DFT results

Task: estimate the dielectric-dependent PBE0 result for a film of a-Ti0.8Sc0.2O1.9 on 4H-SiC (remark: a learned potential made the glass).
Answer: calculated E_g (insulator) 4.771 eV

Task: estimate the r²SCAN+rVV10 result for orthorhombic Cu3Sn(001) on rhombohedral RbDyO2(10-11).
Answer: shortest nearest-neighbor distance across the interface 2.11 angstrom and interface dipole potential 3.70 eV

Q: What does r²SCAN+rVV10 with HSE06 band edges give for a PtS2/MoSTe van der Waals heterostructure?
A: The conduction band offset ΔE_c (positive if lower in MoSTe) is -0.857 eV.

Q: What does r²SCAN+rVV10 give for L12 CuAu3(110) on cubic CdS(110) (remark: this method failed a lab check: work of separation)?
A: The work of interfacial separation is 1.39 J m⁻².

Task: estimate the r²SCAN+rVV10 with HSE06 band edges result for Pnma Ni2Si(001) on R-3c AlF3(01-12) (remark: this method failed a lab check: a barrier's change between two metals on one substrate).
Answer: n-type barrier height 2.96 eV and p-type barrier height 7.79 eV

Q: What does r2SCAN meta-GGA give for TiSi/Si(110)?
A: The interfacial energy is 1.39 J m⁻².

Task: estimate the r2SCAN meta-GGA result for a film of a-Ta0.6Mg0.4O1.9 on 4H-SiC (remark: a learned potential made the glass).
Answer: dielectric layer mass density 6.147 g cm⁻³ and electronic contribution to the insulator's dielectric constant 3.558

Q: What does r²SCAN with HSE06 band edges give for Pt2Si/GaN(10-10) (remark: this method failed its lab check)?
A: The n-type barrier height is 0.63 eV and the p-type barrier height is 2.52 eV.